Computed values

Task: estimate the LDA result for tungsten mononitride (space group #194) (-1.5% biaxial strain in the (0001) plane).
Answer: density of states within about 0.2 eV of the Fermi energy 0.312 states/eV per atom